First-principles data

compound & symmetry & case & theory & remark & result & measured \\
\hline
LaNa$_2$S$_4$Y & I$\bar{4}$m2 & - & PBEsol & without LO-TO splitting & highest Γ-point phonon frequency 258 1/cm & - \\
Cu$_4$NbRh & F$\bar{4}$3m & - & r2SCAN & - & calculated energy band gap 0.00 eV & - \\
CrIr$_2$Mo & P2/m & - & PBEsol & - & calculated density 16.18 g/cm^3; mean nearest-neighbour distance 2.594 Å; lattice constant a 4.701 Å; b 2.709 Å; unit-cell parameter c 8.581 Å; lattice parameter β (conventional cell) 90.14 degrees & - \\
HfSi & P6$_3$/mmc & - & MS-PBEl & - & formation energy -0.05 eV atom⁻¹ & HfSi (Pnma): formation enthalpy -142 kJ/mol (298 K) \\
CH$_3$N$_3$O$_2$Se & P$\bar{1}$ & (010)-plane biaxial strain: -0.8% & HSE06+D3 & - & atomic volume 12.0 Å³/atom & - \\
C$_2$H$_4$N$_2$S$_2$ & P2$_1$/c & at 4 GPa & GW (G₀W₀@r2SCAN) & - & calculated energy band gap 3.77 eV & - \\
CaZrO3 & P4/mbm & - & rigid-ion Morse (force field) & - & G$_{VRH}$ 99.04 GPa; E$_{Hill}$ 250.7 GPa; elastic stiffness constant C$_{11}$ 259.3 GPa; elastic stiffness constant C$_{12}$ 157.7 GPa; elastic stiffness constant C$_{13}$ 74.66 GPa; elastic stiffness constant C$_{33}$ 491.1 GPa & CaZrO3 (Pnma): Young's modulus 180 GPa (ceramic) \\
HfTiW2Si2 & Amm2 & - & MACE-MPA-0 (machine-learned potential) & - & G$_{VRH}$ 71.57 GPa; E$_{Hill}$ 194.4 GPa; Hill-averaged Poisson ratio 0.358; longitudinal sound speed in the polycrystalline material 5.294 km/s; aggregate shear-wave velocity V$_S$ 2.487 km/s; Debye temperature from elastic constants 333.9 K & - \\
FeGe$_2$Mn & P4/mmm & (100)-plane biaxial strain: -2.25% & PBEsol+DMFT & - & long-time d-shell moment in the paramagnet (maximum over sites) 0.659 Bohr magnetons; maximum equal-time d-shell moment 2.006 Bohr magnetons; ratio of the quasiparticle effective mass to the band mass 1.621 & - \\
HgIrS$_4$ & P2/m & - & PBEsol & - & calculated energy band gap 0.00 eV & - \\
Au$_2$Nb$_2$S$_5$Se & Cm & - & SevenNet-0 (machine-learned potential) & - & atomic volume 19.0 Å³/atom & - \\
NbSe$_3$Sn$_2$Te$_3$ & P3m1 & - & r2SCAN+rVV10 & - & atomic volume 27.9 Å³/atom & - \\
SrMg6Al2 & P4/mmm & -0.75% biaxial strain in the (001) plane & vdW-DF-cx & - & atomic volume 24.3 Å³/atom & - \\
Br$_4$CuNa$_2$ & Cmmm & - & PBEsol & without LO-TO splitting & highest Γ-point phonon frequency 204 1/cm & - \\
CaZn2As2 & P4/nmm & - & r2SCAN & - & formation energy -0.50 eV atom⁻¹ & - \\
BaSr2Sc2O6 & I4/mmm & - & GW (G₀W₀@r2SCAN) & - & calculated energy band gap 3.29 eV & - \\
Fe4CoPd2Ni & I4/mmm & - & SevenNet-l3i5 (machine-learned potential) & - & formation energy -0.04 eV atom⁻¹ & - \\
CoIrMnPb & F$\bar{4}$3m & - & PET-OMat-S (machine-learned potential) & - & atomic volume 15.7 Å³/atom & - \\
rock-salt CTi & - & +0.5% strain applied along the [110] axis & optB88-vdW & - & average DOS within approximately ±0.2 eV of the Fermi level 0.147 states/eV per atom & - \\
CaO$_5$Pb$_2$ & P$\bar{1}$ & - & r2SCAN & - & median optical transition energy 5.084 eV & - \\
Hf$_2$Nb$_3$Te$_4$ & Cm & strained +1.2% in shear between [001] and [010] & HSE06 & - & calculated energy band gap 0.00 eV & - \\
AgScSrTe$_3$ & C2/m & - & WC & doubtful: the gap is so narrow that the bands may be inverted & effective mass of electrons 0.42 m0 & - \\
MgS & P6$_3$mc & starting from the P63mc structure & vdW-DF-cx & doubtful: it includes the strain energy of another functional's geometry & relative energy vs. the P3m1 polymorph -1.90 meV per atom & - \\
Al$_2$As$_5$In$_6$Sb$_3$ & R3m & - & HSE06 & doubtful: it includes the strain energy of another functional's geometry & formation energy -0.32 eV atom⁻¹ & - \\
ScZr5Co6 & Immm & spins ferromagnetic & PBEsol & - & formation energy -0.32 eV atom⁻¹ & - \\
CdF$_4$Pb & C2/m & at the lattice parameters of PbCuF$_4$ & r2SCAN & - & compression modulus 63 GPa & - \\
AsFSe & P2$_1$ & - & rVV10 & - & formation energy -0.97 eV atom⁻¹ & - \\
BaO$_6$Pb$_2$Ti & P4mm & - & PBEsol & - & harmonic mean of the directional hole effective masses 1.616 m0 & - \\
FOP & P2$_1$ & +2.4% strain applied along the [001] axis & LDA & doubtful & harmonic mean of the directional hole effective masses 1.266 m0 & - \\
Ga$_2$Rh & P4/mmm & - & optB88-vdW & - & average DOS within approximately ±0.2 eV of the Fermi level 0.562 states/eV per atom; ⟨v$_F$⟩ 5.381 10⁵ m/s & - \\
Ru$_8$W & I4/mmm & - & HSE03 & - & average DOS within approximately ±0.2 eV of the Fermi level 0.893 states/eV per atom & - \\
Br$_6$PdTe$_2$ & P$\bar{1}$ & - & HSEsol & - & calculated direct band gap 2.443 eV; harmonic mean of the directional hole effective masses 1.488 m0 & - \\